Calculated properties

- low quartz (silicon(IV) oxide), interstitial Li atom neighboring substitutional C on the Si site, q = +1: r2SCAN meta-GGA (remark: such values missed their lab check) average change in oxygen 1s binding energy from its perfect-crystal value for 2 atoms 1.2 Å from the defect center (initial-state approximation) 1.90 eV, average change in oxygen 1s binding energy from its perfect-crystal value for 2 atoms 2.3 Å from the defect center (initial-state approximation) 1.64 eV, average change in silicon 2p binding energy from its perfect-crystal value for 2 atoms 2.8 Å from the defect center (initial-state approximation) 1.22 eV, initial-state O 1s core-level binding-energy shift relative to the perfect crystal (single atom 3.1 Å from the defect center, lower value of the 2 inequivalent sites at that distance) 0.84 eV, initial-state ΔE<sub>B</sub>(O 1s) w.r.t. perfect crystal (avg. of 2 atoms at r = 3.1 Å from defect center, higher-valued of 2 site types at this r) 1.45 eV, initial-state Si 2p core-level binding energy shift relative to the pristine crystal, averaged over 2 atoms at 3.6 Å from the defect center (lower value of 2 inequivalent site types at that distance) 0.90 eV
- zinc monoxide (ZnO), substitutional Sn on the Zn site neighboring substitutional In on the Zn site, q = +1: r2SCAN meta-GGA (remark: such values missed their lab check) O 1s initial-state CLS (binding-energy scale, perfect-crystal reference) of one atom at a distance of 3.7 Å from the defect centre 0.47 eV
- beta-gallium sesquioxide (C2/m), substitutional Hf on the Ga site, net charge +1, at the Ga lattice position having 6 O atoms 1.94 to 2.07 Å away: r2SCAN meta-GGA (remark: such values missed their lab check) average change in oxygen 1s binding energy from its perfect-crystal value for 3 atoms 2.0 Å from the defect center (initial-state approximation) 0.65 eV, initial-state O 1s core-level binding-energy shift relative to the perfect crystal (single atom 2.1 Å from the defect center, lower value of the 2 inequivalent sites at that distance) 0.38 eV, initial-state ΔE<sub>B</sub>(O 1s) w.r.t. perfect crystal (avg. of 2 atoms at r = 2.1 Å from defect center, higher-valued of 2 site types at this r) 0.44 eV, O 1s initial-state CLS (binding-energy scale, perfect-crystal reference) of one atom at a distance of 3.3 Å from the defect centre 0.50 eV
- HfZrO4 (Pc), Al on Zr's site next to a vacancy of O, polar orthorhombic phase, Hf and Zr in alternate (001) planes, charge -1, on the O site with 2 Hf at 2.12 to 2.24 Å and 2 Zr at 2.15 to 2.26 Å: r2SCAN meta-GGA (remark: such values missed their lab check) O 1s initial-state CLS (binding-energy scale, perfect-crystal reference) of one atom at a distance of 1.7 Å from the defect centre -0.56 eV, O 1s initial-state CLS (binding-energy scale, perfect-crystal reference) of one atom at a distance of 1.8 Å from the defect centre -0.40 eV, O 1s initial-state CLS (binding-energy scale, perfect-crystal reference) of one atom at a distance of 2.0 Å from the defect centre -0.42 eV, O 1s initial-state CLS (binding-energy scale, perfect-crystal reference) of one atom at a distance of 2.8 Å from the defect centre -0.26 eV, initial-state O 1s core-level binding-energy shift relative to the perfect crystal (single atom 2.9 Å from the defect center, lower value of the 2 inequivalent sites at that distance) -0.35 eV, initial-state ΔE<sub>B</sub>(O 1s) w.r.t. perfect crystal (one atom at r = 2.9 Å from defect center, higher-valued of 2 site types at this r) -0.09 eV
- monoclinic zirconium(IV) oxide (P2<sub>1</sub>/c), vacant O site neighboring substitutional Ge on the Zr site, net charge -2, at the O lattice position having 3 Zr atoms 2.05 to 2.16 Å away: r2SCAN meta-GGA (remark: such values missed their lab check) initial-state O 1s core-level binding-energy shift relative to the perfect crystal (single atom 3.1 Å from the defect center, lower value of the 2 inequivalent sites at that distance) -0.26 eV, initial-state ΔE<sub>B</sub>(O 1s) w.r.t. perfect crystal (one atom at r = 3.1 Å from defect center, higher-valued of 2 site types at this r) -0.18 eV, O 1s initial-state CLS (binding-energy scale, perfect-crystal reference) of one atom at a distance of 3.2 Å from the defect centre -0.03 eV, average change in oxygen 1s binding energy from its perfect-crystal value for 2 atoms 3.6 Å from the defect center (initial-state approximation) -0.88 eV, O 1s initial-state CLS (binding-energy scale, perfect-crystal reference) of one atom at a distance of 3.8 Å from the defect centre -0.22 eV, O 1s initial-state CLS (binding-energy scale, perfect-crystal reference) of one atom at a distance of 5.1 Å from the defect centre -0.53 eV
- cubic scandium sesquioxide, interstitial H atom, q = +1: r2SCAN meta-GGA (remark: such values missed their lab check) initial-state O 1s core-level binding-energy shift relative to the perfect crystal (single atom 3.4 Å from the defect center, lower value of the 2 inequivalent sites at that distance) 0.23 eV, initial-state ΔE<sub>B</sub>(O 1s) w.r.t. perfect crystal (one atom at r = 3.4 Å from defect center, higher-valued of 2 site types at this r) 0.36 eV, O 1s initial-state CLS (binding-energy scale, perfect-crystal reference) of one atom at a distance of 3.8 Å from the defect centre 0.36 eV, O 1s initial-state CLS (binding-energy scale, perfect-crystal reference) of one atom at a distance of 4.4 Å from the defect centre 0.33 eV, O 1s initial-state CLS (binding-energy scale, perfect-crystal reference) of one atom at a distance of 5.4 Å from the defect centre 0.33 eV
- monoclinic hafnium(IV) oxide (P2<sub>1</sub>/c), interstitial H atom neighboring substitutional S on the O site, net charge -1, at the O lattice position having 3 Hf atoms 2.04 to 2.14 Å away: r2SCAN meta-GGA (remark: such values missed their lab check) O 1s initial-state CLS (binding-energy scale, perfect-crystal reference) of one atom at a distance of 2.3 Å from the defect centre -0.46 eV, O 1s initial-state CLS (binding-energy scale, perfect-crystal reference) of one atom at a distance of 2.6 Å from the defect centre -0.09 eV, O 1s initial-state CLS (binding-energy scale, perfect-crystal reference) of one atom at a distance of 2.9 Å from the defect centre -0.31 eV, initial-state O 1s core-level binding energy shift relative to the pristine crystal, averaged over 2 atoms at 3.1 Å from the defect center (lower value of 2 inequivalent site types at that distance) -0.44 eV, initial-state ΔE<sub>B</sub>(O 1s) w.r.t. perfect crystal (one atom at r = 3.1 Å from defect center, higher-valued of 2 site types at this r) -0.36 eV, O 1s initial-state CLS (binding-energy scale, perfect-crystal reference) of one atom at a distance of 3.2 Å from the defect centre -0.15 eV
- hexagonal lanthanum sesquioxide (P-3m1), substitutional Ti on the La site, q = +1: r2SCAN meta-GGA (remark: such values missed their lab check) initial-state O 1s core-level binding energy shift relative to the pristine crystal, averaged over 3 atoms at 1.8 Å from the defect center (lower value of 2 inequivalent site types at that distance) 0.89 eV, initial-state ΔE<sub>B</sub>(O 1s) w.r.t. perfect crystal (one atom at r = 1.8 Å from defect center, higher-valued of 2 site types at this r) 1.23 eV, average change in oxygen 1s binding energy from its perfect-crystal value for 3 atoms 3.5 Å from the defect center (initial-state approximation) -0.20 eV
- cubic Y2O3 (Ia-3), interstitial O next to interstitial O, charge 0: r2SCAN meta-GGA (remark: such values missed their lab check) O 1s initial-state CLS (binding-energy scale, perfect-crystal reference) of one atom at a distance of 1.5 Å from the defect centre 2.33 eV, initial-state O 1s core-level binding-energy shift relative to the perfect crystal (single atom 1.6 Å from the defect center, lower value of the 2 inequivalent sites at that distance) 2.42 eV, initial-state ΔE<sub>B</sub>(O 1s) w.r.t. perfect crystal (one atom at r = 1.6 Å from defect center, higher-valued of 2 site types at this r) 2.59 eV, O 1s initial-state CLS (binding-energy scale, perfect-crystal reference) of one atom at a distance of 2.2 Å from the defect centre -0.22 eV, O 1s initial-state CLS (binding-energy scale, perfect-crystal reference) of one atom at a distance of 2.3 Å from the defect centre 2.49 eV, O 1s initial-state CLS (binding-energy scale, perfect-crystal reference) of one atom at a distance of 3.2 Å from the defect centre -0.13 eV
- alpha-aluminum(III) oxide (R-3c), substitutional P on the O site, q = +1: r2SCAN meta-GGA (remark: such values missed their lab check) O 1s initial-state CLS (binding-energy scale, perfect-crystal reference) of one atom at a distance of 4.2 Å from the defect centre 0.60 eV, O 1s initial-state CLS (binding-energy scale, perfect-crystal reference) of one atom at a distance of 4.3 Å from the defect centre 0.65 eV, O 1s initial-state CLS (binding-energy scale, perfect-crystal reference) of one atom at a distance of 4.6 Å from the defect centre 0.62 eV
- InGaZnO4 (P2/m), Al on Ga's site, Ga and Zn ordered in rows, charge 0: r2SCAN meta-GGA (remark: such values missed their lab check) average change in oxygen 1s binding energy from its perfect-crystal value for 3 atoms 1.8 Å from the defect center (initial-state approximation) -0.25 eV, O 1s initial-state CLS (binding-energy scale, perfect-crystal reference) of one atom at a distance of 1.9 Å from the defect centre -0.23 eV, O 1s initial-state CLS (binding-energy scale, perfect-crystal reference) of one atom at a distance of 2.1 Å from the defect centre 0.01 eV, average change in oxygen 1s binding energy from its perfect-crystal value for 2 atoms 3.9 Å from the defect center (initial-state approximation) 0.05 eV
- bixbyite diindium trioxide (Ia-3), interstitial H atom, q = +1: r2SCAN meta-GGA (remark: such values missed their lab check) O 1s initial-state CLS (binding-energy scale, perfect-crystal reference) of one atom at a distance of 1.0 Å from the defect centre 1.57 eV, O 1s initial-state CLS (binding-energy scale, perfect-crystal reference) of one atom at a distance of 1.8 Å from the defect centre 0.47 eV, average change in oxygen 1s binding energy from its perfect-crystal value for 2 atoms 2.6 Å from the defect center (initial-state approximation) 0.36 eV, O 1s initial-state CLS (binding-energy scale, perfect-crystal reference) of one atom at a distance of 2.9 Å from the defect centre 0.39 eV, O 1s initial-state CLS (binding-energy scale, perfect-crystal reference) of one atom at a distance of 3.2 Å from the defect centre 0.32 eV, O 1s initial-state CLS (binding-energy scale, perfect-crystal reference) of one atom at a distance of 3.5 Å from the defect centre 0.41 eV